DFT results

[rMS-RPBEl] Sr2Au (space group I4/mmm, No. 139): average Fermi velocity = 4.727 10⁵ m/s
[r2SCAN+rVV10+SOC] AgGaSn2 (space group P4/mmm, No. 123) (remark: doubtful): average Fermi velocity = 9.307 10⁵ m/s
[LDA] RuPtGa2 (space group P4/mmm, No. 123) (remark: doubtful): average Fermi velocity = 5.228 10⁵ m/s
[PBEsol] Ca2PtIn (space group P4/mmm, No. 123) (remark: doubtful): average Fermi velocity = 6.313 10⁵ m/s
[HSE06] CuZn2Si (space group Pmm2), on the lattice of CuZn2Al (remark: doubtful): average Fermi velocity = 8.990 10⁵ m/s
[LAK] B19 VPt (space group Pmma): average Fermi velocity = 3.247 10⁵ m/s
[r2SCAN+SOC] HfGe (space group Cmcm, No. 63) (remark: doubtful): average Fermi velocity = 3.991 10⁵ m/s
[r2SCAN+rVV10] BaIrTe (space group P-6m2, No. 187) (remark: doubtful): average Fermi velocity = 3.819 10⁵ m/s
[r2SCAN] Ti (space group P6/mmm), -2.4% uniaxial strain along [1-100]: average Fermi velocity = 2.326 10⁵ m/s, strain energy = 5.583 meV per atom, applied uniaxial stress (σ > 0 for tension) = -4.265 GPa
[vdW-DF-C09] NbVMn2 (space group Fm-3m) (remark: doubtful): average Fermi velocity = 3.452 10⁵ m/s
[rev-vdW-DF2] TiTaCu2 (space group P-6m2) (remark: doubtful): average Fermi velocity = 2.508 10⁵ m/s
[r2SCAN+rVV10] La2IrNi (space group R3m) (remark: doubtful): average Fermi velocity = 2.553 10⁵ m/s